With LAK on r2SCAN geometries, we obtain for a Ga atom (bonded to 5 O; 2.53 Å from the defect) at interstitial H (charge +1; as a hydroxyl; nearest metals Ga at 2.5 Å, Ga at 2.6 Å, Ga at 2.6 Å, Ga at 3.1 Å and Ga at 3.2 Å) in a-In–Ga–Zn–O with cation ratio In:Ga:Zn = 1:4:1 (remark: such values missed their lab check; a learned potential made the glass) a quadrupole coupling C_Q of ⁷¹Ga of 15.0 MHz. With r2SCAN+rVV10, we obtain for a surface O atom (bonded to 2 Zn, and to Hf of the adsorbate; 1.7 Å below the adsorbate-free surface's top heavy atom) beside intact adsorbed HfCl4 on fluorinated w-ZnO(101̄0), 11.9 F nm⁻² (areal coverage of 0.75 per square nanometer) (remark: the surface is metastable, as it has a lower form; at best metastable, as a reacted form is lower; a bond of the surface opens) a shortest bond length O-Zn of 1.89 Å, a longest bond length O-Zn of 1.95 Å and a bond length O-Hf (to the adsorbate) of 2.08 Å.